compound, space group, method, remark, result
Zn5S2Te3, Imm2, DFT (PBEsol), -, hole effective mass (harmonic mean over directions) 0.351 mₑ; Hill shear modulus 27.40 GPa; Hill-averaged Young's modulus 71.02 GPa; ν_H 0.296; longitudinal sound velocity v_l (polycrystalline) 4.214 km s⁻¹
Rb4AuICl2, P2/m, WC, -, hole effective mass (harmonic mean over directions) 1.943 mₑ
MgCd4SeTe4, Imm2, DFT-LDA, -, hole effective mass (harmonic mean over directions) 0.182 mₑ
K2CaMgP2, P-4m2, mBJ, doubtful, hole effective mass (harmonic mean over directions) 2.923 mₑ